First-principles data

When β-indium monoselenide (starting from the P63/mmc structure) is calculated with rVV10, the G_Hill is 12.84 GPa, the isotropic Young's modulus in the Voigt–Reuss–Hill (VRH) scheme is 33.36 GPa, the elastic constant C11 is 58.58 GPa, the elastic constant C12 is 20.23 GPa, the elastic constant C13 is 14.33 GPa and the elastic constant C33 is 40.18 GPa. When V2Se (space group P4/nmm) (+1.6% uniaxial strain along [001]) is calculated with HSE06+D3(BJ), the DOS within ~0.2 eV of E_F is 0.467 states/eV per atom.